According to r²SCAN, Co9HfY2 in No. 166 has a mean Bader effective charge Q_B of Y of 1.48 e, a mean Bader effective charge Q_B of Hf of 1.62 e and a mean Bader effective charge Q_B of Co of -0.51 e.
At the r²SCAN level, Ta3W in P4/mmm shows a mean Bader effective charge Q_B of Ta of 0.29 e and a mean Bader effective charge Q_B of W of -0.86 e.
At the r²SCAN level, Ag4AuSr2Zn3 in No. 115 shows a mean Bader effective charge Q_B of Sr of 1.44 e, a mean Bader effective charge Q_B of Ag of -0.53 e, a mean Bader effective charge Q_B of Au of -0.75 e and a mean Bader effective charge Q_B of Zn of 0.00 e.
At the r²SCAN level, Ir6PSc2 in No. 225 shows a mean Bader effective charge Q_B of Sc of 1.71 e, a mean Bader effective charge Q_B of Ir of -0.63 e and a mean Bader effective charge Q_B of P of 0.37 e.
At the r²SCAN level, FeSnTi in No. 62 shows a mean Bader effective charge Q_B of Ti of 1.11 e, a mean Bader effective charge Q_B of Fe of -0.35 e and a mean Bader effective charge Q_B of Sn of -0.76 e.
According to r²SCAN, P2Ru3 in No. 164 has a mean Bader effective charge Q_B of Ru of 0.08 e and a mean Bader effective charge Q_B of P of -0.12 e.
According to r2SCAN+rVV10, CsI6NaSn in No. 149 has a mean Bader effective charge Q_B of Cs of 0.84 e, a mean Bader effective charge Q_B of Na of 0.86 e, a mean Bader effective charge Q_B of Sn of 1.37 e and a mean Bader effective charge Q_B of I of -0.51 e.
According to r²SCAN, CaRhZn11 in C2/m has a mean Bader effective charge Q_B of Ca of 1.38 e, a mean Bader effective charge Q_B of Rh of -0.91 e and a mean Bader effective charge Q_B of Zn of -0.04 e.